First-principles data

| Formula | Symmetry | measured | Theory | Result |
|---|---|---|---|---|
| CsRbSH₂Se | P2/c | - | r²SCAN+rVV10 | mass density 3.69 g/cc; energy relative to competing phases 7 meV per atom; atomization energy per atom 2.91 eV/atom |
| Ni₂La | P6/mmm | - | r²SCAN | mass density 7.41 g/cc; energy relative to competing phases 13 meV per atom; atomization energy per atom 4.68 eV/atom; DOS at E_F 0.43 per eV per atom |
| Sm₂O₅C | Cmcm | - | r²SCAN | mass density 6.28 g/cc; energy relative to competing phases -74 meV per atom |
| Ni₆GeAs₂ | P-62m | - | r²SCAN | mass density 8.74 g/cc; atomization energy per atom 4.41 eV/atom; DOS at E_F 0.623 per eV per atom |
| Ga₅Ru₂Ba | C2/m | - | r²SCAN | mass density 6.72 g/cc; energy relative to competing phases 27 meV per atom; atomization energy per atom 4.07 eV/atom; DOS at E_F 0.29 per eV per atom |
| CsAg2CdAlS4 | P2/c | - | r²SCAN+rVV10 | mass density 3.85 g/cc; energy relative to competing phases 77 meV per atom; atomization energy per atom 3.55 eV/atom |
| ZrGe₂ | P6₂22 | - | r²SCAN | mass density 7.23 g/cc; energy relative to competing phases 118 meV per atom; atomization energy per atom 4.99 eV/atom; DOS at E_F 0.37 per eV per atom |
| K₂GeTeS₂ | C2/m | - | r²SCAN+rVV10 | mass density 3.10 g/cc; energy relative to competing phases 14 meV per atom; atomization energy per atom 3.41 eV/atom |
| Ti₈ON₃ | C2/m | - | r²SCAN | mass density 4.97 g/cc; energy relative to competing phases 20 meV per atom; atomization energy per atom 6.12 eV/atom; DOS at E_F 0.86 per eV per atom |
| Bi₄Sn₃Th₈Sr₄Sb₅ | P3m1 | - | r²SCAN+rVV10 | mass density 8.02 g/cc; energy relative to competing phases 15 meV per atom; atomization energy per atom 4.88 eV/atom; DOS at E_F 0.21 per eV per atom |
| Ta2VB6 | P6/mmm | - | GGA-PBEsol | mass density 10.20 g/cc; energy relative to competing phases 30 meV per atom; DOS at E_F 0.43 per eV per atom |
| Mg3Co2Ge | Fd-3m | - | r²SCAN | mass density 4.66 g/cc; energy relative to competing phases 80 meV per atom; atomization energy per atom 3.17 eV/atom; DOS at E_F 0.44 per eV per atom |
| CaMgAsO₅H | P2₁2₁2₁ | density 3.79 g/cm³ (adelite, calculated from X-ray cell) | r²SCAN | mass density 3.71 g/cc; energy relative to competing phases -18 meV per atom; atomization energy per atom 4.88 eV/atom |
| perovskite SrGeO₃ | - | SrGeO3 (triclinic, P-1): density 4.47 g/cm³ (direct density measurement) | r²SCAN | mass density 6.29 g/cc; energy relative to competing phases 84 meV per atom; atomization energy per atom 5.28 eV/atom |
| Os₆Ru₄₅Mo₄Ca | P-6m2 | - | r²SCAN | mass density 13.11 g/cc; energy relative to competing phases 49 meV per atom; atomization energy per atom 6.34 eV/atom; DOS at E_F 0.79 per eV per atom |
| CsY3F10 | Fm-3m | - | r²SCAN | mass density 4.91 g/cc; energy relative to competing phases 5 meV per atom; atomization energy per atom 5.85 eV/atom |